With DD-r2SCAN, we obtain for a substitutional Fe impurity at the Hf site in monoclinic HfO2 [#14] (total magnetic moment 6 μB for q = +2 and 5 μB for q = +1) (remark: the same atoms are lower as another defect; the spin is unsure; the host itself traps this carrier about as well) a transition level above valence band (+2/+1) of 0.76 eV and a transition level below conduction band (+2/+1) of 5.82 eV.